Crystal, Case, Theory, Remark, Result
gas-phase reaction SiI3N(C(CH3)(NCH3))(CH3) → SiIN(C(CH3)(NCH3))(CH3) + I2, -, PBE0-D3(BJ), not checked against measurements, ΔHr(T = 298 K) 253.2 kJ/mol; reaction entropy ΔS at T = 298 K and p = 1 bar 189 J/(mol K)
vapor-phase oxidative addition (OA) step RhCl(PF3) + CH3CH2I → Rh(C2H5)ClI(PF3), -, PBE0-D3(BJ)//ωB97X-D3(BJ), the same calculation in ωB97M-V missed its lab check on transition metals' reaction enthalpies, ΔHr(T = 298 K) -181.5 kJ/mol
gas-phase reaction AlH3(N(CH3)3) → AlH2(N(CH3)3) + H, -, optB88-vdW//PBE0-D3(BJ), not checked against measurements, ΔHr(T = 298 K) 362.1 kJ/mol
gas-phase reaction Rh(C2H4)2Cp → Rh(C2H4)Cp + C2H4, -, r2SCAN+rVV10//PBE0-D3(BJ), not checked against measurements, ΔHr(T = 298 K) 185.8 kJ/mol
gas-phase reaction RuCp2 + Si(OH)4 → Ru(OSi(OH)3)Cp + CpH, "second reactant: a molecular model of a silanol, in a model with no Si-H; surface modeled: silica", ωB97M-V//ωB97X-D3(BJ), "not checked against measurements; the new group bends back onto the metal, which a surface may not allow", ΔHr(T = 298 K) 228.1 kJ/mol; Gibbs free energy of the products relative to the reactants at 100 °C and 1 bar 215.6 kJ/mol; Gibbs free energy of the products relative to the reactants at 200 °C and 1 bar 213.0 kJ/mol; Gibbs free energy of the products relative to the reactants at 300 °C and 1 bar 210.5 kJ/mol; Gibbs free energy of the products relative to the reactants at 400 °C and 1 bar 208.3 kJ/mol
gas-phase reaction NH3 + Si(OH)(OSiH3)3 → H2O + Si(NH2)(OSiH3)3, second reactant: a molecular model of a lone silanol; surface modeled: silica, PW6B95-D3(BJ)//ωB97X-D3(BJ), not checked against measurements, ΔHr(T = 298 K) 43.5 kJ/mol
gas-phase reaction TiBr4 + HF → TiFBr3 + HBr, -, r2SCAN-D4//PBE0-D3(BJ), not checked against measurements, 298 K reaction enthalpy -25.3 kJ/mol
gas-phase reaction Al(CH3CH2CH2CH2)(CH3)2 → AlH(CH3)2 + CH3CH2CHCH2, -, ωB97M-V//PBE0-D3(BJ), this method missed its lab check, ΔHr(T = 298 K) 118.3 kJ/mol
gas-phase reaction SiCl3CH2CHCH2 → SiCl3CHCHCH2 + H, -, ωB97M-V//PBE0-D3(BJ), not checked against measurements, ΔHr(T = 298 K) 359.1 kJ/mol
gas-phase reaction CH3NCH2 → CH2NCH2 + H, -, ωB97M(2)//PBE0-D3(BJ), not checked against measurements, ΔHr(T = 298 K) 372.9 kJ/mol
gas-phase reaction GaMe2(NHiPr) → GaHMe2 + HN=CMe2, -, CCSD(T)//PBE0-D3(BJ), not checked against measurements, 298 K reaction enthalpy 134.0 kJ/mol
gas-phase reaction Ti(CH3CH(CH3)O)4 → TiH(CH3CH(CH3)O)3 + CH3C(CH3)O, -, r2SCAN+rVV10//PBE0-D3(BJ), not checked against measurements, ΔHr(T = 298 K) 207.6 kJ/mol